We ran HSE on monoclinic strontium iron niobium oxide Sr₂FeNbO₆ (P2₁/c) (remark: not the ground state) and found that its calculated band gap is 2.77 eV. As measured, Sr2FeNbO6 (cubic double perovskite, Fm-3m) has a band gap of 2.06 eV. When Mg3Ir2CuIn3 (P-62m) is calculated with HSE, the calculated band gap is 0.00 eV.